When an O atom (bonded to 2 Ga and 2 Zn at 1.88 to 2.26 Å) in low-density a-InGaZnO₄ (ρ = 5.53 g/cm³) (pristine structure from quench run 8) is calculated with r2SCAN with semicore states (remark: such values missed their lab check; a learned potential made the glass; the sign means little, as η is near 1), the C_Q (e²qQ/h) of ¹⁷O is -2.64 MHz.

We ran r2SCAN on an O atom (bonded to 3 In and 1 Ga; 2.61 Å from the defect) at an O vacancy holding two H (charge +2; as one H on metal and a hydroxyl; the missing O was bonded to 3 In and 1 Zn; nearest metals Zn at 1.9 Å, In at 2.1 Å, In at 2.2 Å, In at 2.4 Å and In at 3.6 Å) in amorphous mixed oxide of indium, gallium and zinc in the atomic proportions 4:1:1 (remark: such values missed their lab check; a learned potential made the glass) and found that its C_Q (e²qQ/h) of ¹⁷O is 2.80 MHz and its EFG asymmetry parameter η is 0.69.

When an O atom (bonded to 1 In and 3 Zn; 3.38 Å from the defect) at an O vacancy (charge +2; the missing O was bonded to 3 In; nearest metals In at 1.9 Å, In at 2.1 Å, In at 2.6 Å, Zn at 2.9 Å and Zn at 3.3 Å) in amorphous indium-zinc oxide (1:1 In:Zn) is calculated with r2SCAN (remark: such values missed their lab check; a learned potential made the glass), the C_Q (e²qQ/h) of ¹⁷O is -2.15 MHz and the EFG asymmetry parameter η is 0.65.

When an O atom (bonded to 4 In at 2.15 to 2.27 Å) in amorphous mixed oxide of indium, gallium and zinc in the atomic proportions 2:1:1 (pristine structure from quench run 7) is calculated with r2SCAN with semicore states (remark: such values missed their lab check; a learned potential made the glass), the C_Q (e²qQ/h) of ¹⁷O is -2.97 MHz.